Calculated properties

HSE06 hybrid DFT predicts that the (110) surface of FeGaAl (space group I4mm) (10.7 Å thick) (remark: doubtful) has an E_vac − EF of 4.28 eV.
vdW-DF-C09 predicts that the (100) surface of Cu5In (space group Cmmm) (5.7 Å thick) has an E_vac − EF of 4.38 eV.